DFT results

Formula & System & Functional & Remark & Core-level Ir 4f7/2 binding energy (from the Fermi level, calibrated to one measured line) [eV] & Core-level Ir 4f7/2 binding-energy shift (relative to the substrate's own line) [eV] \\
\hline
clean Ir(111) & surface Ir atom (bonded to 9 Ir, and to O of the adsorbate; 0.1 Å above the adsorbate-free surface's top heavy atom; one of 3 alike) beside intact adsorbed Ti(OiPr)4, at a coverage of 0.63/nm² & PBEsol ΔSCF on r²SCAN+rVV10 geometries & its lab check passed, but had no case like this & 60.64 & -0.17 \\